Within DFT-r2SCAN, ZrRhAs(110) surface (F-43m, No. 216) (6.4 Å film) is found to have a mean nearest-neighbour distance of 2.556 Å, a distance between the top and bottom atomic planes of the slab of 4.375 Å and a shortest interatomic contact of 2.502 Å. SrPd4Si4(101) surface (I4/m, No. 87) (8.0 Å film) was studied in DFT-r2SCAN, where its mean nearest-neighbour distance equals 2.444 Å, its distance between the top and bottom atomic planes of the slab equals 6.606 Å and its shortest interatomic contact equals 2.336 Å. Y4SiAs2Se(100) surface (I-4m2, No. 119) (5.7 Å film) was studied in DFT-r2SCAN, where its mean nearest-neighbour distance equals 2.865 Å, its distance between the top and bottom atomic planes of the slab equals 3.137 Å and its shortest interatomic contact equals 2.827 Å. The (100) surface of Y2Ni2Sn (P4/mbm) (7.3 Å film) was studied in DFT-r2SCAN, where its mean nearest-neighbour distance equals 2.625 Å, its distance between the top and bottom atomic planes of the slab equals 5.984 Å and its shortest interatomic contact equals 2.439 Å.